compound	space group	theory	result
cubic Ni2 Ti1 Zn1	Fm3̄m	r2SCAN meta-GGA	mean atoms-in-molecules (AIM) charge on Ti 1.43 e; mean atoms-in-molecules (AIM) charge on Ni -0.71 e; mean atoms-in-molecules (AIM) charge on Zn -0.01 e
tetragonal Ga3 Pd1 Rh4	P4/mmm	r2SCAN meta-GGA	mean atoms-in-molecules (AIM) charge on Rh -0.46 e; mean atoms-in-molecules (AIM) charge on Pd -0.17 e; mean atoms-in-molecules (AIM) charge on Ga 0.67 e
tetragonal ordered Ta₀.₅Nb₀.₅O₂	I4₁md	r2SCAN meta-GGA	mean atoms-in-molecules (AIM) charge on Ta 2.72 e; mean atoms-in-molecules (AIM) charge on Nb 2.35 e; mean atoms-in-molecules (AIM) charge on O -1.27 e
monoclinic Ni1 Sn2 Sr2	C2/m	r2SCAN meta-GGA	mean atoms-in-molecules (AIM) charge on Sr 1.32 e; mean atoms-in-molecules (AIM) charge on Ni -0.71 e; mean atoms-in-molecules (AIM) charge on Sn -0.97 e
hexagonal Al3 Au1 Ir1 Ni1 Zr3	P6̄	r2SCAN meta-GGA	mean atoms-in-molecules (AIM) charge on Zr 1.64 e; mean atoms-in-molecules (AIM) charge on Ni -3.03 e; mean atoms-in-molecules (AIM) charge on Ir -3.09 e; mean atoms-in-molecules (AIM) charge on Au -2.51 e; mean atoms-in-molecules (AIM) charge on Al 1.24 e
YAg(IO3)4	Cc	r²SCAN+rVV10	mean atoms-in-molecules (AIM) charge on Ag 0.76 e; mean atoms-in-molecules (AIM) charge on Y 2.36 e; mean atoms-in-molecules (AIM) charge on I 2.71 e; mean atoms-in-molecules (AIM) charge on O -1.16 e
β1-NiZn	P4/mmm	r2SCAN meta-GGA	mean atoms-in-molecules (AIM) charge on Ni -0.23 e; mean atoms-in-molecules (AIM) charge on Zn 0.23 e
trigonal Cs2 O8 P2 Pu1	P3̄m1	r²SCAN+U	mean atoms-in-molecules (AIM) charge on Cs 0.90 e; mean atoms-in-molecules (AIM) charge on Pu 2.67 e; mean atoms-in-molecules (AIM) charge on P 3.87 e; mean atoms-in-molecules (AIM) charge on O -1.53 e
orthorhombic Al1 Fe2 Hf2	Immm	r2SCAN meta-GGA	mean atoms-in-molecules (AIM) charge on Hf 1.33 e; mean atoms-in-molecules (AIM) charge on Fe -1.73 e; mean atoms-in-molecules (AIM) charge on Al 0.81 e
triclinic C₆H₁₇Cl₂N₃O₅Pt	P1̄	r²SCAN+rVV10	mean atoms-in-molecules (AIM) charge on N -1.15 e; mean atoms-in-molecules (AIM) charge on H 0.21 e; mean atoms-in-molecules (AIM) charge on Pt 1.39 e; mean atoms-in-molecules (AIM) charge on C 0.90 e; mean atoms-in-molecules (AIM) charge on O -1.19 e; mean atoms-in-molecules (AIM) charge on Cl -0.49 e
monoclinic ordered PdSn₀.₂₅Si₀.₇₅	Pm	r2SCAN meta-GGA	mean atoms-in-molecules (AIM) charge on Pd -0.60 e; mean atoms-in-molecules (AIM) charge on Sn 0.66 e; mean atoms-in-molecules (AIM) charge on Si 0.58 e
tetragonal Al1 Ru3 Ti2	P4/mmm	r2SCAN meta-GGA	mean atoms-in-molecules (AIM) charge on Ti 1.45 e; mean atoms-in-molecules (AIM) charge on Ru -1.60 e; mean atoms-in-molecules (AIM) charge on Al 1.90 e